Calculated properties

With PBEsol on HSE06 geometries, we obtain for the V_N–Zn_Al center in wurtzite AlN (charge -1, spin 1/2, about Cs symmetry, nucleus: N with 4 Al at 1.87 to 1.89 Å, 1.88 Å from the atom with the most spin) a ¹⁴N isotropic hyperfine coupling constant of 20.5 MHz, a dipolar hyperfine coupling T of ¹⁴N (A∥ = A_iso + 2T) of 2.06 MHz, a CQ(¹⁴N) of -0.18 MHz and a Voronoi atomic spin population ρ of 0.047 electrons.